Computed values

trigonal K2BaMnV2O8 (#164), neutral vacancy on the potassium sublattice, calculated in a cell of 28 atoms by B3LYP => calculated largest energy gap near the Fermi level 2.446 eV, calculated occupied-unoccupied gap 2.446 eV, total magnetic moment per cell 9 μ_B, highest spin moment of any atom 4.343 μ_B
In5Ga3Te2Se6 (P1), Cd substituting for In (site 1 of 5), 1 in 10 by r2SCAN+D3(BJ) => calculated largest energy gap near the Fermi level 0.719 eV, calculated occupied-unoccupied gap 0.000 eV
tetragonal LiZn2GaO4 (#121) by r2SCAN+D3(BJ) => calculated largest energy gap near the Fermi level 2.375 eV, calculated occupied-unoccupied gap 2.375 eV
monoclinic ScAuOSe (#4), neutral vacancy on the oxygen sublattice (site 1 of 2), calculated in a cell of 32 atoms by DD-RSH-CAM (remark: doubtful) => calculated largest energy gap near the Fermi level 1.374 eV